Within r2SCAN+rVV10, monoclinic C4H6N6O (Cc) is found to have a mean Bader charge (C) of 1.18 e, a mean Bader charge (H) of 0.40 e, a mean Bader charge (O) of -1.26 e and a mean Bader charge (N) of -0.98 e. Within r2SCAN meta-GGA, orthorhombic ordered SrMg0.5Zn0.5Ag (Ibam) is found to have a mean Bader charge (Sr) of 1.29 e, a mean Bader charge (Mg) of 1.27 e, a mean Bader charge (Ag) of -1.81 e and a mean Bader charge (Zn) of -0.23 e. monoclinic ScHf6N (C2/c) was studied in r2SCAN meta-GGA, where its mean Bader charge (Sc) equals 1.28 e, its mean Bader charge (Hf) equals 0.13 e and its mean Bader charge (N) equals -2.03 e. Within r2SCAN meta-GGA, Ca3Mg2In (Cmmm) is found to have a mean Bader charge (Ca) of 1.24 e, a mean Bader charge (Mg) of -0.91 e and a mean Bader charge (In) of -1.91 e. orthorhombic YbFe6Ga6 (Immm) was studied in r2SCAN meta-GGA, where its mean Bader charge (Yb) equals 1.36 e, its mean Bader charge (Fe) equals -0.10 e and its mean Bader charge (Ga) equals -0.13 e. Within r2SCAN+rVV10, Cs3AcBi2Se6 (C2/m) is found to have a mean Bader charge (Cs) of 0.77 e, a mean Bader charge (Bi) of 1.19 e, a mean Bader charge (Ac) of 2.00 e and a mean Bader charge (Se) of -1.11 e. Within r2SCAN meta-GGA, Mn2ZrAl (Fm-3m) is found to have a mean Bader charge (Mn) of -0.53 e, a mean Bader charge (Zr) of 0.94 e and a mean Bader charge (Al) of 0.13 e. Within r2SCAN meta-GGA, orthorhombic Hf4TiRh3 (Pmmm) is found to have a mean Bader charge (Hf) of 1.22 e, a mean Bader charge (Ti) of 0.54 e and a mean Bader charge (Rh) of -1.80 e.